Calculated properties

PBEsol gives Ni₂YGeP in I4mm, no. 107 a bulk elastic modulus of 147 GPa. PBEsol gives Au₂ScLuO₆ in P2/m, no. 10 a bulk elastic modulus of 149 GPa. PBEsol gives GaIn₃Co₂Fe in C2/m, no. 12 (remark: doubtful) a bulk elastic modulus of 117 GPa. PBEsol gives Ga₂In₅Sb₇ in R3m, no. 160 a bulk elastic modulus of 45 GPa. PBEsol predicts that Mg₄SiGeO₈ in P3m1, no. 156 has a bulk elastic modulus of 115 GPa. MACE-MPA-0 (machine-learned potential) predicts that GaAlSrSe₄ in Ama2, no. 40 has a bulk elastic modulus of 33 GPa. LDA predicts that CrMoV₂ in Fm3̄m, no. 225 has a bulk elastic modulus of 257 GPa. PBEsol predicts that PtZnIn in F-43m has a bulk elastic modulus of 114 GPa. PET-MAD-S 1.6 (machine-learned potential) gives BaPb3S4 in Cmmm a bulk elastic modulus of 52 GPa. PBEsol predicts that La3Au in P4/mmm has a bulk elastic modulus of 37 GPa. PBEsol predicts that Ni₄YGe in Cmmm, no. 65 has a bulk elastic modulus of 165 GPa. SevenNet-0 (machine-learned potential) gives Sc₃C in R3̄c, no. 167 a bulk elastic modulus of 75 GPa. PBEsol predicts that TaPd in P4/mmm has a bulk elastic modulus of 231 GPa. PET-MAD-S 1.6 (machine-learned potential) gives ZnIr₃ in Cmmm, no. 65 a bulk elastic modulus of 247 GPa. optB88-vdW gives LuSbI6 in C2 a bulk elastic modulus of 12 GPa. PBEsol predicts that Na₂RbTeH in P4/mmm, no. 123 has a bulk elastic modulus of 20 GPa. PBEsol predicts that SrGeO₂ in Pmmn, no. 59 has a bulk elastic modulus of 40 GPa. SevenNet-0 (machine-learned potential) gives ZrHfCO in R3m, no. 160 a bulk elastic modulus of 192 GPa. r2SCAN predicts that Pd₃Ni₂CoFe₆ in C2/m, no. 12 has a bulk elastic modulus of 179 GPa. PBEsol gives Sn₂OFI in Cmme, no. 67 a bulk elastic modulus of 41 GPa. r2SCAN predicts that Ga₂AlK₃O₆ in C2/m, no. 12 has a bulk elastic modulus of 130 GPa. PBEsol predicts that Pt₂MnNb in I4/mmm, no. 139 (remark: not the ground state) has a bulk elastic modulus of 237 GPa. PET-OMAD-S (machine-learned potential) gives Pt₂RhRu in P4/mmm, no. 123 a bulk elastic modulus of 291 GPa. PBEsol gives Ca₃NF₃ in P2₁/m, no. 11 a bulk elastic modulus of 65 GPa. HSE06 predicts that SbGa₃NAs₃ in Pm, no. 6 has a bulk elastic modulus of 56 GPa. PET-MAD-S 1.6 (machine-learned potential) gives ZnInF5 in C2/c a bulk elastic modulus of 100 GPa. PET-MAD-S 1.6 (machine-learned potential) gives Cs4AuCuAs2 in C2/m a bulk elastic modulus of 17 GPa. PET-MAD-S 1.6 (machine-learned potential) predicts that PdMoV₂ in P4/mmm, no. 123 has a bulk elastic modulus of 188 GPa. HSE06 predicts that Ni₂LaMgSb₂ in P3̄m1, no. 164 has a bulk elastic modulus of 93 GPa. SevenNet-0 (machine-learned potential) gives Mg₃Ba₂Si in R3̄m, no. 166 a bulk elastic modulus of 30 GPa. PET-OMAD-S (machine-learned potential) predicts that ZnY₃Mg₂ in P3̄m1, no. 164 has a bulk elastic modulus of 46 GPa. PBEsol gives CdV2O6 in Amm2 a bulk elastic modulus of 60 GPa.